Calculated properties

With r2SCAN+U, we obtain for Na3CeY2O6 [C2/m] a principal EFG component Vzz at the Y site of 6.29 ×10²¹ V/m² and an EFG asymmetry (Y) of 0.03. Calculations on FeTi8V2 [C2/m] with r2SCAN yield a principal EFG component Vzz at the V site of 1.79 ×10²¹ V/m², an EFG asymmetry (V) of 0.40, a magnitude of e²qQ/h at the V site of 2.26 MHz, a highest V NQR frequency of 0.475 MHz, a principal EFG component Vzz at the Fe site of -3.87 ×10²¹ V/m² and an EFG asymmetry (Fe) of 0.65. With r2SCAN+rVV10, we obtain for Ba3Sb2 [R-3c] a principal EFG component Vzz at the Ba site of 12.8 ×10²¹ V/m², an EFG asymmetry (Ba) of 0.27, a magnitude of e²qQ/h at the Ba site of 72.9 MHz, a highest Ba NQR frequency of 36.9 MHz, a principal EFG component Vzz at the Sb site of 1.93 ×10²¹ V/m² and an EFG asymmetry (Sb) of 0.00. With r2SCAN+rVV10, we obtain for IrSeTe2Y4 [P2/m] a principal EFG component Vzz at the Se site of -2.99 ×10²¹ V/m² and an EFG asymmetry (Se) of 0.01. With r2SCAN, we obtain for La2MgRh2 [Immm] a principal EFG component Vzz at the La site of 4.98 ×10²¹ V/m², an EFG asymmetry (La) of 0.17, a magnitude of e²qQ/h at the La site of 24.8 MHz, a highest La NQR frequency of 5.29 MHz, a principal EFG component Vzz at the Mg site of 2.88 ×10²¹ V/m² and an EFG asymmetry (Mg) of 0.48. With r2SCAN+rVV10, we obtain for AcNa2Se4Y [P2/m] a principal EFG component Vzz at the Y site of 1.70 ×10²¹ V/m², an EFG asymmetry (Y) of 0.50, a principal EFG component Vzz at the Ac site of 9.75 ×10²¹ V/m² and an EFG asymmetry (Ac) of 0.90. Calculations on Bi3La4N2Sr2 [I4/mmm] with r2SCAN+rVV10 yield a principal EFG component Vzz at the Sr site of -7.35 ×10²¹ V/m², an EFG asymmetry (Sr) of 0.00, a magnitude of e²qQ/h at the Sr site of 54.2 MHz, a highest Sr NQR frequency of 9.03 MHz, a principal EFG component Vzz at the La site of -26.5 ×10²¹ V/m² and an EFG asymmetry (La) of 0.37. With r2SCAN, we obtain for AgAlGe2O6 [C2/c] a principal EFG component Vzz at the Ag site of -12.2 ×10²¹ V/m², an EFG asymmetry (Ag) of 1, a principal EFG component Vzz at the Al site of -1.62 ×10²¹ V/m², an EFG asymmetry (Al) of 0.44, a magnitude of e²qQ/h at the Al site of 5.73 MHz and a highest Al NQR frequency of 1.66 MHz. With r2SCAN, we obtain for AgLa2Pd [P21/m] a principal EFG component Vzz at the Pd site of 3.59 ×10²¹ V/m², an EFG asymmetry (Pd) of 0.81, a magnitude of e²qQ/h at the Pd site of 57.2 MHz, a highest Pd NQR frequency of 15.6 MHz, a principal EFG component Vzz at the Ag site of -6.69 ×10²¹ V/m² and an EFG asymmetry (Ag) of 0.88. With r2SCAN, we obtain for Ag6AsF12 [R-3] a principal EFG component Vzz at the Ag site of -6.10 ×10²¹ V/m², an EFG asymmetry (Ag) of 0.66, a principal EFG component Vzz at the As site of 0.11 ×10²¹ V/m², an EFG asymmetry (As) of 0.00, a magnitude of e²qQ/h at the As site of 0.801 MHz and a highest As NQR frequency of 0.400 MHz. With r2SCAN+U, we obtain for CrFeMgO4 [Imma] a principal EFG component Vzz at the Mg site of 0.086 ×10²¹ V/m², an EFG asymmetry (Mg) of 0.20, a magnitude of e²qQ/h at the Mg site of 0.414 MHz, a highest Mg NQR frequency of 0.123 MHz, a principal EFG component Vzz at the Fe site of -1.59 ×10²¹ V/m² and an EFG asymmetry (Fe) of 0.82. Calculations on K2Se2TeZr [Cmcm] with r2SCAN+rVV10 yield a principal EFG component Vzz at the K site of -1.24 ×10²¹ V/m², an EFG asymmetry (K) of 0.97, a magnitude of e²qQ/h at the K site of 1.81 MHz, a highest K NQR frequency of 1.04 MHz, a principal EFG component Vzz at the Zr site of 5.66 ×10²¹ V/m² and an EFG asymmetry (Zr) of 0.52.